Simulation summary

formula & system & theory & remark & 200 °C forward rate constant, log10(k/s⁻¹) & 300 °C forward rate constant, log10(k/s⁻¹) & 400 °C forward rate constant, log10(k/s⁻¹) \\
\hline
RuF5* dissociation into RuF4* and F* on Al-terminated RuAl(100) with 22.3 preadsorbed Ru atoms per nm² & slab area 1.07 × 10⁻¹⁴ cm² per cell & harmonic transition-state theory on optB88-vdW//rev-vdW-DF2 & the same calculation in rev-vdW-DF2 missed its lab check on clean surfaces' barriers; the layer rearranges into a lower form than its reference; an adsorbed state may be short-lived; it may split as it lands; the layer has a lower arrangement that the search missed; counts from the reactant's rearranged layer; the layer is metastable; may be too fast, as any rise to the separated fragments isn't counted; further bonds break past the saddle & 4.3 & 5.8 & 6.9 \\